Simulation summary

compound & space group & measured & method & remark & theoretical VBM–CBM gap [eV] \\
\hline
InFeCsCl6 & C2 & - & r2SCAN+U+rVV10 & - & 3.02 \\
Nb2S & P4/nmm & - & HSE06 & - & 0.00 \\
MgSr14Ba & Amm2 & - & r²SCAN & - & 0.00 \\
La6CSe5 & C2/m & - & HSE06 & - & 0.00 \\
Tl4SiSe4 & C2/c & Tl4SiSe4 (phase not stated): band gap = 1.7 eV & HSE06 & - & 1.74 \\
Ag5LaTe4 & Immm & - & HSE06 & - & 0.64 \\
Ho2CF2 & P-3m1 & - & GW (G0W0 from r2SCAN) & 4f levels left out & 2.22 \\
CdZnSi2As4 & I-4 & - & GW (G0W0 from r2SCAN) & - & 1.78 \\
Cd2Rb2CsCl7 & I4/mmm & - & r2SCAN+rVV10 & - & 3.19 \\
SnGaF5 & C2/c & - & HSE06 & - & 4.96 \\
InSr2SbP & P21/m & - & HSE06 & - & 0.00 \\
In2LaNaCl6 & R3 & - & HSE06 & - & 4.38 \\
Ir2NaK3O9 & P63/mmc & - & r²SCAN & - & 0.00 \\
Na5Ce2F12 & C2/m & - & HSE06 & - & 0.20 \\
CdK2Br2F2 & I4/mmm & - & r2SCAN+rVV10 & - & 3.93 \\
SrPd2O4 & I41/a & - & HSE06 & - & 0.00 \\
Ru3Mo & Pmm2 & - & HSE06 & - & 0.00 \\
MnLiAs & P4/nmm & - & HSE06 & - & 1.41 \\
VPbK2Cl6 & P-1 & - & HSE06 & - & 3.57 \\
C12H10O2S2 & P21/c & - & HSE06 & - & 3.80 \\
Ba2GeS3F2 & Pnma & - & r²SCAN & - & 3.07 \\
Na5TlS4 & P21/m & - & HSE06 & - & 2.34 \\
Rb2AgI3 & Pnma & - & HSE06 & - & 3.74 \\
Pb2SrBaBr8 & Pmmm & - & HSE06 & - & 3.53 \\